compound & case & theory & deformation energy of the surface [eV] & adsorbate distortion energy [eV] & interaction energy of the strained adsorbate and surface in the distortion/interaction analysis [eV] & change in nonlocal dispersion energy on adsorption [eV] & ΔZPE of adsorption [eV] & ω_max of the adsorbate (harmonic) [cm^-1] \\
\hline
MeSH adsorbed on α-cristobalite SiO2(101) with 4.9 single silanols per nm² & adsorbed without dissociation, 0.61/nm² & r²SCAN+rVV10 & 0.07 & 0.00 & -0.61 & -0.17 & 0.05 & 3158 \\